r2SCAN+rVV10 gives a surface Ru atom (bonded to 2 H and 9 Ru; level with the adsorbate-free surface's top heavy atom) beside reacted Hf(OEt)4 (turned into C8H21HfO4 (with H from the slab, on Ru)) on Ru(0001) with 1 ML of H in fcc sites (coverage 0.63 per nm²) (remark: other products may be lower) a min. Ru-H bond distance of 1.91 angstrom, a maximum Ru–H bond length of 1.93 angstrom, a length of the shortest ruthenium–ruthenium bond of 2.61 angstrom and a maximum Ru–Ru bond length of 2.73 angstrom.